LiYMo2O8 in I-4 by r2SCAN => formation energy from the elements -2.61 eV per atom